When the reaction O-H* + SiMe(OMe)3 + MeNH2 → O-SiMe(OMe)2* + MeOH + MeNH2 (first ligand exchange) on (101) face of α-cristobalite (SiO2) bearing 4.9 single silanols (≡Si–OH) per square nanometre (periodic cell with a 1.63 nm² cross section) is calculated with rev-vdW-DF2//r²SCAN+rVV10 (remark: r2SCAN+rVV10 missed its lab check on barriers), the activation barrier (largest rise from a minimum to a saddle) is 0.64 eV, the transition-state energy (relative to the separated reactants) is -1.15 eV, the reverse barrier (largest rise from a minimum to a saddle) is 0.44 eV and the overall barrier (largest rise from any state to a later one, desorption included) is 1.24 eV.
When P on Rh's site at the coherent twin boundary on (111) in Rh [Fm-3m] is calculated with RPBE on r²SCAN geometries (remark: not checked against measurements), the segregation energy (on the lowest site near the fault, negative if bound) is -0.064 eV.
We ran optB88-vdW//rev-vdW-DF2 on the reaction Al(Me-amd)(C2H5)* → Al(Me-amd)* + C2H5* on Al/Cu-terminated η2-CuAl(001) (axes b < c < a) (Me-amd: N,N'-dimethylacetamidinate) (remark: this method puts whole depositions too far uphill) and found that its reaction energy (each species adsorbed separately) is 0.63 eV.
When the reaction Si2Cl6 → SiCl3* + SiCl3* (dissociative adsorption; SiCl3 = trichlorosilyl) on pristine GaAs(110) surface (1.35 nm² slab cell) is calculated with rev-vdW-DF2//r²SCAN+rVV10 (remark: not checked against measurements), the reaction energy (from the separated reactants to the product) is -1.17 eV.
We ran HSE on a substitutional Ag dopant in cubic C [Fd-3m] (spin-polarized, total moment 3 μB at charge state 0 and 2 μB at charge state -1) (remark: the spin is unsure; such energies were too low in their lab check) and found that its vertical emission energy if radiative (electron capture at charge 0) is 1.83 eV, its vertical photoionization energy (electron release from charge -1) is 2.10 eV, its vertical emission energy if radiative (hole capture at charge -1) is 3.19 eV and its vertical photoionization energy (hole release from charge 0) is 3.46 eV.
When Hf-site vanadium in monoclinic HfO2 [P21/c] (charge -1, spin 1, about C1 symmetry, nucleus: V with 7 O at 2.02 to 2.30 Å, part of the defect and with the most spin) is calculated with r²SCAN on HSE06 geometries (remark: not checked against measurements), the quadrupole coupling eQVzz/h of ⁵¹V is -4.48 MHz.
When Y on Ti's site in anatase TiO2 [I41/amd] is calculated with DD-RSH-CAM (remark: a further charge may be stable; this method missed its lab check), the highest stable charge is 2 e and the lowest stable charge is -1 e.
When a H interstitial defect in zircon-type O4SiZr (in the most stable geometry along its diffusion pathway) is calculated with r²SCAN (remark: not checked against measurements), the lowest principal value of the elastic dipole (positive if it expands the crystal) (charge -1, Fermi level at the valence band top) is -2.6 eV, the middle principal value of the elastic dipole (positive if it expands the crystal) (charge -1, Fermi level at the valence band top) is 4.2 eV and the highest principal value of the elastic dipole (positive if it expands the crystal) (charge -1, Fermi level at the valence band top) is 13.5 eV.
When an O atom (bonded to 3 Zr at 2.03 to 2.27 Å; 1.7 Å from the defect's centre; 2.6 Å into the amorphous ZrO2 from the interface) at an O vacancy (charge 0; 4.1 Å into the amorphous ZrO2 from the interface) in a stack of a-ZrO2/a-Al2O3 stack is calculated with PBEsol ΔSCF on HSE06 geometries (remark: atoms' shifts narrowly missed their lab check; one small model of the interface; includes a wider rearrangement of the stack), the core-level O 1s binding-energy shift (relative to the mean line inside the amorphous ZrO2 without the defect) is 0.22 eV, the initial-state part of the O 1s shift (relative to the mean line inside the amorphous ZrO2 without the defect) is 0.28 eV and the final-state (screening) part of the O 1s shift (relative to the mean line inside the amorphous ZrO2 without the defect) is -0.06 eV.
When the complex formed by a C-on-Si antisite and Si-site B in 3C-CSi [F-43m] (3C polytype, charge 0, spin 1/2, about Cs symmetry, nucleus: C with 1 C at 1.57 Å and 2 Si at 1.91 Å, with the most spin) is calculated with HSE, the principal ¹³C hyperfine value (smallest in size) is 37.4 MHz, the principal ¹³C hyperfine value (middle in size) is 39.0 MHz, the principal ¹³C hyperfine value (largest in size) is 220 MHz and the core-polarization part of the isotropic ¹³C hyperfine coupling is -70.7 MHz.
We ran GGA-PBEsol on perovskite-type CaTiO3 co-doped on the Ti sublattice with 1 Ga and 1 Ta per 8 formula units (most favorable arrangement found, cell and ions relaxed, space group P1, pseudo-cubic axes with a ≤ b ≤ c, monodomain fixed-strain response at 0 K) (remark: the same calculation in r2SCAN+rVV10 missed its lab check; a very soft mode makes the permittivity uncertain along one axis; functionals disagree over twofold along one direction; the cell is polar, so this may be a frozen ferroelectric's response; r2SCAN+rVV10 overestimates undoped CaTiO3's permittivity) and found that its lowest principal static permittivity is 96.0, its middle principal static permittivity is 215 and its highest principal static permittivity is 461.
We ran r²SCAN on H interstitial in amorphous In-Si-O (In:Si = 14:1) (in charge state -1, bonded as H–O(In)3 with O–In distances 2.20, 2.25, 2.29 Å, next O 1.84 Å from H) (remark: a learned potential made the glass; this method's wavenumbers just missed their lab check) and found that its harmonic O-H stretch wavenumber is 3508 cm-1, its O-H bond length is 0.976 Å and its Bader charge of H is 0.58 e.
We ran rev-vdW-DF2//r²SCAN+rVV10 on the ligand transfer F* + Si(CH3)4 → CH3* + SiF(CH3)3, which hands CH3 to a top Hf atom (originally bonded to 6 F) on a-HfOF2 (lateral cell area of 1.39 nm²) (remark: r2SCAN+rVV10 missed its lab check on barriers; a higher saddle may lie on the way; one site of one small amorphous model; the barrier may be largely the molecule's release from another site) and found that its activation barrier (from the adsorbed state) is 1.96 eV, its transition-state energy (relative to the separated reactants) is 1.34 eV, its reverse barrier (from the adsorbed products) is 1.18 eV and its overall barrier (largest rise from any state to a later one, desorption included) is 1.96 eV.
When Se on O's site in HfZrO4 [P21] (an ordered alloy, on the 2a site with 2 Zr + 1 Hf + 1 O neighbours at a mean 2.21 Å) is calculated with r²SCAN with HSE06 band edges (remark: such peaks were too low in GaN), the emission peak if radiative (electron capture at charge +2) is 1.18 eV.
We ran CCSD(T) with measured sublimation enthalpies on the reaction NiCl2(g) → Ni(s) + Cl2(g) and found that its reaction enthalpy at 298 K is 0.78 eV.
We ran r²SCAN on an In atom (bonded to 5 O; to 6 O without the defect; 2.02 Å from the defect) at an O vacancy with one H 2.4 Å away (charge -1; as H on metal; the missing O was bonded to 1 In, 1 Ga and 2 Zn; the metals nearest to the vacant site are Zn at 1.5 Å, Zn at 1.6 Å, In at 2.0 Å, Ga at 3.0 Å and Ga at 3.6 Å) in amorphous In-Ga-Zn-O (In:Ga:Zn = 1:1:2) (remark: such values missed their lab check, which had only other elements; a learned potential made the glass; it may ionize in a larger cell; metals trap two of the electrons, and in HSE06 such forms are almost never as stable as charge +1; includes a lasting rearrangement of the glass) and found that its quadrupole coupling C_Q of ¹¹⁵In is -317 MHz and its field-gradient asymmetry η is 0.70.